DFT results

rev-vdW-DF2 predicts that the band of the symmetric C-H stretch of CH3 bonded to O (3 modes per cell) at the reacting site before the step O-H* + O-Hf(OMe)3* → (O)2Hf(OMe)2* + MeOH (earlier: Hf(OMe)4 monomer binds at O-H and loses OMe as MeOH) on SiO2 (amorphous, surface OH: 4.1 nm⁻²) (in-plane cell area of 1.5 nm²) (remark: not checked against measurements; one small patch, and a learned potential made the glass) has an infrared intensity per cell for polarization perpendicular to the surface of 110 km/mol. PBEsol predicts that the band of the symmetric Si-Cl stretch of Cl bonded to Si (mixed with the Ge-Si stretch of Si bonded to three Cl and Ge; one mode per cell) at the reacting site after the step SiHCl3(g) → SiCl3* + H* (at the two atoms of one dimer (bare Ge and bare Ge)) on clean 2×1-reconstructed Si(001) surface (in-plane cell area of 2.4 nm²) (remark: not checked against measurements; the product may have lower forms) has an infrared intensity per cell for polarization perpendicular to the surface of 33 km/mol.